DFT results

Pt<sub>3</sub>O<sub>8</sub> (R-3) was studied in MACE-MPA-0 (machine-learned potential) (remark: without LO-TO splitting), where its highest zone-center phonon frequency equals 598 cm-1. Within SCAN, lithium aluminum selenide (Aem2) is found to have a formation energy of -1.2 eV/atom. Mn2Fe3Pt5 (P4/mmm) (on the lattice of Mn2Fe3Ni5) was studied in r2SCAN (remark: doubtful: it relaxed to a cell whose proportions differ from the given one's by over 8%), where its elastic constant C13 equals 448.1 GPa, its elastic constant C33 equals 618.7 GPa, its elastic constant C44 equals 245.2 GPa, its largest spin moment on one atom equals 3.641 μB, its Poisson's ratio (Hill average) equals 0.347 and its longitudinal speed of sound in a polycrystal equals 6.298 km/s. Sr2InBi5 (I4/mmm) was studied in PBEsol, where its density of states within about 0.2 eV of the Fermi level equals 0.556 states/eV per atom.